Computed values

| Compound | Symmetry | lab value | Functional | Bulk modulus [GPa] |
|---|---|---|---|---|
| Ga2AlN2Sb | Cm | - | PET-MAD-S 1.6 (machine-learned potential) | 108 |
| TiCoSi4 | Amm2 | - | PET-OMat-S (machine-learned potential) | 130 |
| GaAlBP3 | P3m1 | - | PET-MAD-S 1.6 (machine-learned potential) | 97 |
| Cu | Fm-3m | bulk modulus 137.8 GPa | revTPSS | 178 |